{"formula": "rhombohedral Na6O(CO3)2", "sg": "R-3", "case": "(0001) surface", "xc": "r²SCAN", "γ_surf [J/m2]": 0.27}
{"formula": "hexagonal RbY21Ni14Si14Cl14", "sg": "P-6", "xc": "r2SCAN+rVV10", "enthalpy of formation [eV atom⁻¹]": -1.42}
{"formula": "monoclinic Pd3Ti2Ta2O12", "sg": "C2/m", "xc": "r2SCAN+U", "net magnetization [μB/atom]": 0.00}
{"formula": "orthorhombic ordered Ba0.5Sr2.5FeGaO6", "sg": "Amm2", "xc": "r2SCAN+U", "calculated band-gap energy [eV]": 2.32}
{"formula": "SnTe", "sg": "P63mc", "xc": "r2SCAN+rVV10", "calculated band-gap energy [eV]": 0.47, "experiment": "SnTe (rock-salt, Fm-3m): band gap = 0.3 eV (0 K, direct)"}
{"formula": "Zr2Fe3Pd", "sg": "R-3m", "xc": "r²SCAN", "V/N [Å³ per atom]": 15.5}
{"formula": "monoclinic MnAuBi4", "sg": "P21/c", "xc": "r²SCAN", "modulus of rigidity (G) [GPa]": 19, "elastic modulus [GPa]": 51}
{"formula": "tetragonal ordered Zr1.5Ti0.5Te", "sg": "P4mm", "xc": "optB86b-vdW", "D_calc [g/cm³]": 6.85, "formation energy ΔEcp relative to the most competing phases [meV/atom]": 94, "N(EF) [per eV per atom]": 0.45}
{"formula": "triclinic Si2As2H7", "sg": "P-1", "xc": "r²SCAN", "calculated band-gap energy [eV]": 3.10}
{"formula": "rhombohedral Sc2NiCu3", "sg": "R-3m", "xc": "r²SCAN", "incompressibility [GPa]": 127}
{"formula": "trigonal MoFe3Al2", "sg": "P-3m1", "xc": "r²SCAN", "modulus of rigidity (G) [GPa]": 157, "elastic modulus [GPa]": 384}
{"formula": "U3Hf5C8", "sg": "C2/m", "xc": "r²SCAN", "D_calc [g/cm³]": 12.92, "formation energy ΔEcp relative to the most competing phases [meV/atom]": 36, "cohesive energy of the solid [eV atom⁻¹]": 7.56, "N(EF) [per eV per atom]": 0.43}
{"formula": "Mn2CoAs3", "sg": "P63/mmc", "case": "(10-13) surface", "xc": "r²SCAN", "E_vac − EF [eV]": 4.36}
{"formula": "kotoite-type cadmium orthoborate", "case": "(1 0 1) surface", "xc": "the study of adsorption in HSE06 (starting from r2SCAN's structures)", "H2O adsorption energy (HSE06) [eV]": -0.68}
{"formula": "orthorhombic WO2 (tungsten(IV) oxide)", "sg": "Pna21", "case": "(0 1 1) surface", "xc": "r2SCAN+U", "remark": "may be polar", "γ_surf [J/m2]": 1.70}
{"formula": "tetragonal Mg2Ta2W4Ru3", "sg": "I4/mmm", "xc": "r²SCAN", "net magnetization [μB/atom]": 0.00}
{"formula": "monoclinic Gd2O2(SO4)", "sg": "C2/c", "case": "(3 1 0) surface, against: SiC", "xc": "band alignment (HSE06, as a correction to r2SCAN)", "HSE06 conduction band offset relative to cubic SiC [eV]": 3.40, "valence-band discontinuity ΔEv seen by holes from cubic SiC (HSE06 hybrid functional) [eV]": 1.32, "lowest carrier injection barrier from cubic-phase SiC calculated with HSE06 for the lowest-energy facet [eV]": 1.32}
{"formula": "TlV8Se14S2", "sg": "Pm", "xc": "r²SCAN", "D_calc [g/cm³]": 4.57, "formation energy ΔEcp relative to the most competing phases [meV/atom]": 31, "cohesive energy of the solid [eV atom⁻¹]": 4.08, "N(EF) [per eV per atom]": 0.23}
{"formula": "LiFePO4", "sg": "Pnma", "case": "(100) surface", "xc": "r²SCAN", "γ_surf [J/m2]": 0.81}
{"formula": "rhombohedral KGe2(AsO4)3", "sg": "R-3", "case": "(10-14) surface", "xc": "PBEsol", "γ_surf [J/m2]": 0.63}
{"formula": "orthorhombic KCuGeS3", "sg": "P2221", "xc": "HSE06", "calculated min. direct gap [eV]": 2.21, "calculated energy gap including spin-orbit interaction [eV]": 2.19}
{"formula": "Zn8(NH2)3(OH)2F11", "sg": "P1", "case": "(101) surface", "xc": "r²SCAN", "γ_surf [J/m2]": 0.34}
{"formula": "SrMgB2O5", "sg": "P21", "xc": "HSE06", "calculated min. direct gap [eV]": 6.86}
{"formula": "tetragonal Y2BeB2O7", "sg": "P-421m", "xc": "r²SCAN", "net magnetization [μB/atom]": 0.00}